Relaxed structures from a DFT study of Al on Cd's site at the Te core of the Frank partial of interstitial type in CdTe (F-43m)

They can include metastable forms and reference structures, such as a clean host or a free molecule. Learned potentials proposed many of the starting structures, and made any amorphous part.

The defect in the dipole's cell (AlCd311Te312, charge -1), relaxed in r2SCAN:
624
Lattice="24.1519 -24.6526 0.0031 23.9229 24.6526 -0.1369 0 0 18.5481" pbc="T T T"
Cd 41.682 2.275 -0.119
Te 33.533 3.313 -0.054
Te 28.031 7.084 -0.074
Cd 22.573 8.012 -0.059
Cd 30.708 8.102 -0.1
Cd 38.489 9.247 -0.128
Te 22.671 10.866 -0.085
Te 30.757 10.975 -0.117
Cd 25.364 11.797 -0.102
Cd 17.396 12.19 -0.064
Te 14.691 -12.566 0.027
Te 30.627 -11.964 -0.032
Te 22.625 -11.828 -0.02
Cd 17.251 -11.283 0.001
Cd 33.391 -11.338 -0.024
Cd 25.296 -10.853 -0.027
Te 33.346 -8.482 -0.018
Te 17.355 -8.438 0.02
Cd 12.035 -8.128 0.012
Te 25.322 -8.011 -0.015
Cd 36.125 -7.937 -0.003
Cd 19.918 -7.166 -0.004
Cd 28.026 -7.11 -0.018
Te 12.162 -5.302 0.021
Te 36.077 -5.057 0.037
Te 19.935 -4.304 0.005
Te 28.079 -4.258 -0.007
Cd 30.82 -3.424 -0.005
Cd 22.608 -3.306 -0.004
Te 30.833 -0.538 0.026
Te 22.575 -0.448 -0.013
Cd 17.018 0.333 0.014
Cd 33.563 0.351 0.001
Cd 25.298 0.455 -0.005
Te 16.973 3.333 0.037
Te 25.283 3.31 -0.032
Cd 28.008 4.226 -0.039
Cd 19.693 4.254 -0.016
Cd 35.857 5.03 -0.05
Te 19.853 7.14 -0.043
Te 11.848 8.521 0.018
Cd 14.675 8.767 -0.022
Te 14.62 11.648 -0.025
Cd 11.822 5.735 0.222
Cd 37.75 1.975 1.089
Cd 40.507 -1.373 1.991
Te 8.125 1.582 1.956
Te 43.129 -2.339 2.099
Cd 13.675 -1.019 2.121
Cd 5.427 2.404 2.133
Cd 45.562 2.385 2.099
Cd 24.186 23.23 2.11
Te 24.276 -23.252 2.22
Te 40.24 -5.798 2.185
Cd 42.994 -5.145 2.162
Cd 8.073 -1.197 2.233
Te 40.371 1.41 2.189
Te 37.405 4.507 2.247
Cd 39.972 5.747 2.153
Cd 7.738 6.088 2.237
Te 32.095 7.179 2.217
Cd 26.653 8.015 2.244
Cd 34.555 8.675 2.164
Te 26.722 10.865 2.216
Te 34.683 11.521 2.183
Cd 21.37 11.873 2.234
Cd 29.389 11.89 2.2
Te 21.416 14.711 2.202
Te 29.455 14.744 2.181
Cd 24.108 15.61 2.188
Cd 16.08 16.038 2.223
Cd 32.041 15.961 2.179
Te 24.127 18.442 2.154
Cd 26.782 19.428 2.151
Te 21.418 -19.453 2.276
Cd 24.045 -18.434 2.26
Te 16.018 -16.089 2.319
Te 31.928 -15.749 2.27
Te 23.973 -15.605 2.279
Cd 18.61 -14.908 2.303
Cd 26.634 -14.644 2.266
Te 34.68 -12.337 2.316
Te 18.648 -12.073 2.326
Te 26.631 -11.811 2.288
Cd 13.28 -11.748 2.325
Cd 21.259 -10.927 2.302
Cd 29.333 -10.94 2.281
Te 37.421 -9.03 2.308
Te 13.406 -8.91 2.349
Te 21.293 -8.078 2.315
Te 29.352 -8.1 2.297
Cd 15.933 -7.555 2.3
Cd 32.1 -7.351 2.294
Cd 23.963 -7.08 2.308
Te 8.218 -5.863 2.293
Te 15.985 -4.701 2.274
Te 32.126 -4.483 2.312
Te 23.995 -4.229 2.314
Cd 18.528 -3.393 2.326
Cd 26.704 -3.317 2.313
Te 2.907 -2.39 2.259
Te 18.475 -0.507 2.339
Te 26.713 -0.462 2.315
Cd 29.442 0.433 2.34
Cd 21.174 0.474 2.312
Te 21.137 3.337 2.299
Te 29.419 3.299 2.281
Te 12.845 4.17 2.288
Cd 23.873 4.224 2.289
Cd 32.121 4.277 2.258
Cd 15.617 4.598 2.29
Te 5.076 5.214 2.251
Te 23.949 7.078 2.261
Te 15.832 7.529 2.296
Cd 18.579 8.23 2.274
Cd 10.54 9.484 2.344
Te 18.641 11.091 2.256
Cd 13.334 12.754 2.29
Cd 10.784 -4.582 2.376
Cd 34.91 -3.816 2.372
Te 34.873 -0.877 2.364
Te 10.882 -1.75 2.469
Cd 37.062 0.025 4.005
Te 39.055 -2.04 4.318
Cd 44.429 -1.417 4.416
Te 4.045 1.447 4.435
Te 44.332 1.391 4.425
Cd 11.797 5.572 4.445
Te 22.908 22.251 4.428
Cd 25.549 -22.242 4.515
Cd 38.913 -4.824 4.504
Cd 41.677 2.266 4.535
Cd 9.019 2.384 4.477
Te 41.412 5.064 4.474
Te 35.96 7.903 4.48
Cd 30.71 8.103 4.535
Cd 38.489 9.269 4.49
Te 30.757 10.977 4.518
Cd 25.369 11.799 4.535
Cd 33.292 12.319 4.503
Te 25.428 14.643 4.507
Te 17.375 15.016 4.543
Cd 28.091 15.641 4.499
Cd 20.122 15.715 4.518
Te 20.141 18.535 4.479
Te 28.108 18.48 4.47
Cd 22.827 19.423 4.471
Te 25.316 -19.417 4.582
Cd 20.102 -18.535 4.6
Cd 27.955 -18.443 4.566
Te 20.021 -15.723 4.612
Te 27.927 -15.619 4.588
Cd 30.613 -14.759 4.565
Cd 22.65 -14.662 4.602
Te 14.69 -12.541 4.631
Te 30.623 -11.936 4.604
Te 22.636 -11.828 4.617
Cd 33.38 -11.284 4.62
Cd 17.235 -11.219 4.629
Cd 25.306 -10.854 4.611
Te 9.498 -9.494 4.641
Te 17.31 -8.368 4.641
Te 33.348 -8.442 4.621
Te 25.332 -8.011 4.622
Cd 36.134 -7.926 4.632
Cd 19.905 -7.17 4.631
Cd 28.036 -7.112 4.622
Cd 6.798 -5.073 4.592
Te 19.926 -4.307 4.642
Te 28.083 -4.259 4.63
Cd 30.825 -3.427 4.632
Cd 22.601 -3.306 4.631
Te 6.851 -2.246 4.558
Cd 4.171 -1.371 4.579
Te 22.581 -0.449 4.635
Cd 33.56 0.356 4.64
Cd 25.304 0.455 4.634
Te 25.293 3.309 4.606
Te 33.535 3.319 4.58
Te 16.957 3.379 4.612
Cd 28.015 4.228 4.599
Cd 19.707 4.26 4.615
Cd 35.854 5.047 4.583
Te 8.992 5.192 4.586
Te 19.854 7.146 4.597
Te 28.034 7.086 4.56
Cd 22.578 8.013 4.581
Te 11.831 8.404 4.638
Cd 14.645 8.771 4.59
Te 22.677 10.868 4.552
Te 14.6 11.642 4.614
Cd 17.381 12.182 4.57
Cd 12.023 -8.123 4.681
Te 36.084 -5.046 4.675
Cd 14.679 -3.93 4.666
Te 14.579 -1.074 4.714
Te 30.832 -0.539 4.664
Cd 17.083 0.423 4.675
Te 12.127 -5.291 4.751
Te 11.761 1.802 4.936
Cd 11.55 -1.045 5.1
Cd 37.743 1.985 5.675
Cd 40.505 -1.373 6.63
Te 43.129 -2.333 6.731
Te 7.716 1.413 6.741
Cd 45.589 2.38 6.735
Cd 24.182 23.243 6.743
Te 40.24 -5.79 6.821
Cd 42.994 -5.139 6.798
Te 40.343 1.409 6.831
Cd 5.11 2.441 6.84
Cd 39.964 5.754 6.782
Cd 34.556 8.667 6.802
Te 34.685 11.511 6.818
Cd 29.388 11.884 6.837
Te 21.412 14.708 6.836
Te 29.444 14.736 6.821
Cd 24.105 15.607 6.822
Cd 32.025 15.958 6.821
Te 24.124 18.44 6.79
Cd 26.781 19.424 6.784
Te 24.31 -23.238 6.855
Te 21.415 -19.458 6.919
Te 29.208 -19.399 6.903
Cd 24.036 -18.431 6.902
Te 16.01 -16.082 6.94
Te 31.895 -15.692 6.909
Te 23.979 -15.603 6.921
Cd 18.606 -14.91 6.922
Cd 26.642 -14.646 6.918
Te 34.681 -12.323 6.931
Te 18.648 -12.076 6.926
Te 26.635 -11.812 6.931
Cd 21.259 -10.928 6.934
Cd 29.337 -10.943 6.934
Te 37.423 -9.02 6.945
Te 21.294 -8.08 6.943
Te 29.358 -8.101 6.941
Cd 32.105 -7.346 6.949
Cd 23.963 -7.08 6.938
Te 8.161 -5.868 6.939
Te 23.996 -4.229 6.946
Cd 26.705 -3.317 6.947
Te 2.899 -2.392 6.887
Te 21.141 3.338 6.932
Te 29.419 3.297 6.921
Cd 23.877 4.223 6.922
Cd 32.121 4.274 6.895
Te 37.402 4.5 6.874
Cd 7.712 6.164 6.878
Te 23.955 7.077 6.896
Te 32.093 7.175 6.853
Te 15.808 7.534 6.931
Cd 26.658 8.012 6.879
Cd 18.581 8.232 6.914
Cd 10.51 9.494 6.903
Te 26.722 10.862 6.854
Te 18.636 11.09 6.89
Cd 21.369 11.869 6.868
Cd 13.336 12.766 6.937
Cd 16.084 16.046 6.859
Cd 13.291 -11.78 6.951
Te 13.441 -8.944 6.97
Cd 15.94 -7.524 6.982
Te 15.989 -4.672 7.045
Te 32.134 -4.478 6.953
Cd 34.918 -3.803 7.009
Cd 18.533 -3.377 6.959
Cd 8.074 -1.399 6.957
Te 34.896 -0.862 6.996
Te 18.472 -0.493 7.005
Te 26.709 -0.462 6.958
Cd 29.438 0.432 6.978
Cd 21.169 0.471 6.957
Cd 15.895 4.575 6.993
Cd 10.684 -4.524 7.085
Te 12.979 4.798 7.09
Te 10.748 -1.762 7.604
Te 12.043 2.214 7.649
Cd 37.068 0.033 8.671
Cd 9.237 2.53 8.773
Te 39.056 -2.044 8.958
Te 14.395 -0.779 9.035
Cd 38.912 -4.828 9.145
Cd 44.422 -1.415 9.054
Te 44.337 1.395 9.056
Te 41.403 5.072 9.106
Te 35.96 7.887 9.115
Cd 38.49 9.247 9.126
Cd 33.291 12.309 9.137
Te 25.412 14.634 9.146
Cd 28.073 15.626 9.137
Te 20.145 18.546 9.115
Te 28.07 18.461 9.117
Cd 22.831 19.43 9.106
Te 22.904 22.258 9.059
Cd 25.475 -22.232 9.219
Te 25.304 -19.407 9.229
Cd 20.094 -18.528 9.237
Cd 27.945 -18.438 9.234
Te 20.009 -15.716 9.242
Te 27.934 -15.616 9.244
Cd 22.642 -14.665 9.238
Cd 25.301 -10.855 9.249
Te 17.36 -8.438 9.249
Cd 4.098 -1.396 9.244
Te 3.95 1.422 9.182
Cd 41.682 2.275 9.154
Te 25.284 3.308 9.248
Te 33.534 3.313 9.217
Cd 28.009 4.224 9.237
Cd 35.858 5.03 9.217
Te 9.057 5.276 9.182
Te 28.03 7.081 9.2
Te 19.862 7.153 9.231
Cd 22.583 8.016 9.212
Cd 30.708 8.096 9.172
Te 22.671 10.869 9.19
Te 30.755 10.969 9.155
Te 14.642 11.688 9.249
Cd 25.364 11.792 9.171
Cd 17.421 12.214 9.213
Te 17.39 15.044 9.18
Cd 20.138 15.729 9.156
Cd 30.628 -14.769 9.265
Te 14.69 -12.565 9.265
Te 30.627 -11.946 9.259
Te 22.631 -11.83 9.251
Cd 17.25 -11.283 9.251
Cd 33.392 -11.327 9.272
Te 9.502 -9.506 9.269
Te 33.35 -8.473 9.263
Cd 12.049 -8.176 9.293
Te 25.328 -8.012 9.256
Cd 36.129 -7.929 9.272
Cd 19.922 -7.163 9.265
Cd 28.032 -7.111 9.258
Te 12.207 -5.351 9.326
Cd 6.758 -5.105 9.261
Te 36.082 -5.05 9.311
Te 19.94 -4.302 9.274
Te 28.085 -4.259 9.264
Cd 14.562 -3.603 9.32
Cd 30.825 -3.425 9.269
Cd 22.612 -3.307 9.267
Te 6.753 -2.293 9.291
Te 30.837 -0.539 9.298
Te 22.568 -0.449 9.284
Cd 16.956 0.359 9.332
Cd 33.566 0.352 9.272
Cd 25.293 0.454 9.276
Te 17.014 3.367 9.316
Cd 19.739 4.268 9.26
Te 11.845 8.696 9.285
Cd 14.694 8.812 9.267
Cd 11.789 5.955 9.502
Cd 37.753 1.976 10.361
Te 8.056 1.512 11.184
Cd 40.509 -1.372 11.266
Cd 42.994 -5.142 11.438
Te 43.132 -2.336 11.372
Cd 13.141 -0.204 11.42
Cd 5.382 2.379 11.414
Cd 45.539 2.39 11.394
Te 12.902 4.306 11.397
Cd 39.968 5.75 11.424
Cd 34.555 8.656 11.435
Te 24.107 18.439 11.434
Cd 26.762 19.417 11.438
Cd 24.137 23.233 11.4
Te 24.251 -23.25 11.536
Cd 15.947 -7.595 11.54
Te 40.239 -5.797 11.461
Te 16.022 -4.745 11.495
Cd 8.124 -1.269 11.546
Te 40.372 1.412 11.465
Cd 32.121 4.27 11.531
Te 37.402 4.506 11.517
Te 5.077 5.197 11.521
Te 23.942 7.068 11.535
Te 32.091 7.17 11.491
Cd 26.647 8.003 11.518
Te 26.712 10.852 11.491
Te 18.651 11.111 11.535
Te 34.679 11.499 11.454
Cd 21.381 11.88 11.513
Cd 29.379 11.868 11.473
Te 21.413 14.716 11.479
Te 29.43 14.718 11.456
Cd 24.105 15.608 11.467
Cd 32.016 15.914 11.451
Cd 16.079 16.039 11.501
Te 21.404 -19.448 11.559
Cd 24.031 -18.428 11.553
Te 16.01 -16.086 11.583
Te 31.931 -15.773 11.566
Te 23.966 -15.601 11.562
Cd 18.607 -14.919 11.567
Cd 26.627 -14.642 11.561
Te 34.677 -12.34 11.611
Te 18.647 -12.085 11.574
Cd 13.292 -11.809 11.588
Te 26.628 -11.809 11.571
Cd 21.257 -10.935 11.57
Cd 29.331 -10.938 11.576
Te 13.434 -8.977 11.609
Te 37.419 -9.03 11.584
Te 21.297 -8.086 11.579
Te 29.352 -8.099 11.579
Cd 32.101 -7.354 11.578
Cd 23.966 -7.085 11.577
Te 8.161 -5.921 11.576
Te 32.127 -4.485 11.588
Te 24.005 -4.234 11.58
Cd 34.912 -3.816 11.647
Cd 18.536 -3.395 11.599
Cd 26.711 -3.32 11.584
Te 2.846 -2.403 11.561
Te 34.876 -0.877 11.636
Te 18.418 -0.51 11.646
Te 26.719 -0.465 11.588
Cd 29.446 0.431 11.613
Cd 21.126 0.461 11.598
Te 21.128 3.327 11.589
Te 29.418 3.296 11.557
Cd 23.866 4.214 11.569
Cd 15.676 4.667 11.551
Cd 7.742 6.061 11.552
Te 15.859 7.581 11.575
Cd 18.609 8.254 11.555
Cd 13.331 12.755 11.572
Cd 10.768 -4.783 11.663
Cd 10.539 9.479 11.694
Te 10.835 -1.981 11.979
Cd 37.063 0.024 13.279
Te 12.023 1.508 13.467
Te 39.055 -2.042 13.591
Cd 9.306 2.204 13.604
Cd 44.408 -1.417 13.704
Te 4.063 1.441 13.744
Te 44.319 1.392 13.719
Cd 11.808 5.41 13.729
Te 28.098 18.472 13.75
Te 22.884 22.245 13.724
Cd 25.571 -22.24 13.811
Cd 38.909 -4.827 13.78
Te 6.799 -2.25 13.845
Cd 41.665 2.271 13.818
Te 9.018 5.032 13.82
Te 41.401 5.07 13.752
Te 28.027 7.078 13.837
Te 35.956 7.893 13.756
Cd 30.705 8.088 13.81
Cd 38.489 9.247 13.767
Te 22.673 10.858 13.83
Te 30.744 10.958 13.795
Cd 25.364 11.791 13.812
Cd 33.283 12.277 13.78
Te 25.421 14.635 13.784
Te 17.364 15.004 13.82
Cd 28.083 15.634 13.777
Cd 20.11 15.707 13.797
Te 20.13 18.527 13.757
Cd 22.815 19.417 13.756
Te 25.328 -19.415 13.858
Cd 20.092 -18.53 13.885
Cd 27.977 -18.462 13.854
Te 20.007 -15.718 13.89
Te 27.933 -15.634 13.868
Cd 30.623 -14.782 13.868
Cd 22.638 -14.662 13.883
Te 14.688 -12.565 13.913
Te 30.624 -11.956 13.889
Te 22.625 -11.827 13.893
Cd 17.24 -11.263 13.887
Cd 33.381 -11.3 13.922
Cd 25.296 -10.854 13.89
Te 9.475 -9.543 13.915
Te 33.345 -8.456 13.904
Te 17.331 -8.417 13.877
Te 25.326 -8.012 13.898
Cd 36.129 -7.932 13.909
Cd 19.911 -7.185 13.897
Cd 28.03 -7.111 13.899
Cd 6.784 -5.071 13.883
Te 19.948 -4.323 13.898
Te 28.082 -4.259 13.906
Cd 14.678 -4.118 13.881
Cd 30.824 -3.428 13.907
Cd 22.617 -3.312 13.898
Cd 4.13 -1.375 13.862
Te 14.523 -1.298 13.857
Te 22.586 -0.456 13.893
Te 30.834 -0.541 13.938
Cd 33.562 0.352 13.914
Cd 25.306 0.453 13.901
Te 25.287 3.306 13.886
Te 33.533 3.313 13.855
Te 16.903 3.371 13.89
Cd 19.664 4.24 13.895
Cd 28.01 4.222 13.875
Cd 35.853 5.038 13.857
Te 19.849 7.13 13.873
Cd 22.571 8.001 13.857
Te 11.834 8.284 13.922
Cd 14.628 8.745 13.895
Te 14.584 11.619 13.891
Cd 17.364 12.168 13.852
Cd 12.039 -8.293 13.96
Te 12.164 -5.477 14.004
Te 36.081 -5.051 13.95
Cd 16.958 0.42 13.967
Al 11.868 -0.95 14.248
Cd 37.735 1.983 14.954
Cd 40.495 -1.375 15.911
Te 43.116 -2.342 16.017
Te 7.956 1.495 15.99
Cd 45.601 2.384 16.016
Cd 24.173 23.241 16.029
Te 24.321 -23.24 16.141
Te 40.23 -5.803 16.097
Cd 42.983 -5.148 16.077
Cd 8.152 -1.301 16.125
Te 40.334 1.406 16.112
Cd 5.31 2.4 16.083
Cd 39.958 5.755 16.064
Cd 7.797 6.062 16.135
Te 32.089 7.169 16.131
Cd 34.554 8.652 16.081
Te 26.721 10.861 16.13
Te 34.68 11.494 16.1
Cd 21.358 11.861 16.143
Cd 29.386 11.887 16.114
Te 21.408 14.7 16.112
Te 29.45 14.74 16.095
Cd 24.101 15.601 16.1
Cd 16.071 16.033 16.136
Cd 32.031 15.969 16.093
Te 24.125 18.434 16.068
Cd 26.781 19.421 16.066
Te 21.42 -19.454 16.195
Cd 24.046 -18.435 16.179
Te 16.003 -16.081 16.228
Te 31.926 -15.775 16.171
Te 23.975 -15.606 16.196
Cd 18.599 -14.908 16.205
Cd 26.639 -14.652 16.189
Te 34.68 -12.394 16.21
Te 18.637 -12.073 16.213
Cd 13.296 -11.829 16.249
Te 26.628 -11.816 16.205
Cd 21.25 -10.931 16.212
Cd 29.33 -10.945 16.205
Te 37.412 -9.041 16.221
Te 21.287 -8.082 16.221
Te 29.353 -8.104 16.215
Cd 15.975 -7.648 16.237
Cd 32.1 -7.346 16.223
Cd 23.957 -7.081 16.214
Te 8.192 -5.856 16.201
Te 16.076 -4.806 16.231
Cd 10.734 -4.521 16.237
Te 32.13 -4.479 16.228
Te 23.994 -4.231 16.223
Cd 18.563 -3.393 16.214
Cd 26.703 -3.318 16.223
Te 2.887 -2.395 16.181
Te 18.481 -0.513 16.216
Te 26.711 -0.463 16.227
Cd 21.172 0.47 16.202
Te 21.12 3.334 16.207
Te 29.418 3.295 16.195
Cd 23.858 4.219 16.197
Cd 32.121 4.269 16.171
Te 37.397 4.499 16.153
Te 5.107 5.22 16.159
Te 23.949 7.073 16.174
Te 15.808 7.491 16.209
Cd 26.653 8.01 16.155
Cd 18.56 8.212 16.187
Cd 10.547 9.409 16.197
Te 18.628 11.074 16.166
Cd 13.324 12.745 16.213
Te 13.449 -8.999 16.283
Cd 34.915 -3.806 16.285
Te 34.893 -0.865 16.273
Cd 29.44 0.43 16.251
Cd 15.756 4.529 16.281
Te 12.873 4.521 16.351
Te 10.902 -1.719 16.53
Te 12.26 1.99 17.316
Cd 37.063 0.033 17.949
Te 14.544 -0.964 18.123
Cd 9.609 2.431 18.114
Te 39.046 -2.049 18.237
Cd 44.423 -1.419 18.332
Te 44.334 1.39 18.325
Te 22.902 22.25 18.345
Cd 38.906 -4.833 18.42
Te 4.051 1.431 18.419
Te 41.407 5.072 18.381
Te 35.959 7.887 18.398
Cd 33.29 12.32 18.413
Te 25.425 14.641 18.419
Cd 28.087 15.642 18.411
Cd 20.127 15.716 18.43
Te 20.143 18.535 18.389
Te 28.111 18.48 18.386
Cd 22.828 19.423 18.382
Cd 25.562 -22.243 18.471
Te 25.333 -19.417 18.493
Cd 20.097 -18.525 18.512
Cd 27.979 -18.454 18.475
Te 20.006 -15.711 18.523
Te 27.942 -15.629 18.503
Cd 30.64 -14.791 18.491
Cd 22.64 -14.663 18.512
Te 9.504 -9.493 18.542
Cd 6.802 -5.074 18.528
Cd 14.648 -3.795 18.456
Te 6.855 -2.254 18.473
Cd 4.177 -1.389 18.487
Te 9.053 5.181 18.476
Te 17.38 15.023 18.453
